[LAK ΔSCF on r²SCAN geometries] amorphous gallium-zinc oxide (1:5 Ga:Zn), O atom (neighbours Ga at 1.88 Å (which has 4 O), Zn at 1.96 Å (4 O), Zn at 2.09 Å (4 O), Zn at 2.18 Å (4 O); 2.66 Å from the defect) at an O vacancy (charge +2; the missing O was bonded to 1 Ga and 2 Zn; nearest metals Zn at 2.3 Å, Zn at 2.6 Å, Zn at 2.7 Å, Zn at 2.7 Å and Ga at 3.1 Å) (remark: not checked against measurements; a learned potential made the glass; includes a lasting rearrangement of the glass; without the cell's charged background, about 0.2 eV higher per unit of positive charge): O 1s core-level binding energy shift relative to the O average in the defect-free film = 0.29 eV
[RPBE ΔSCF on r²SCAN+rVV10 geometries] bare Ir(111), O atom (bonded to C, and to Ir of the surface) of intact adsorbed acetone, coverage 0.98 per nm² (remark: not checked against measurements): core-level O 1s binding-energy shift (relative to O bonded to C in gaseous acetone, after adding the adsorbate-free surface's work function) = -0.55 eV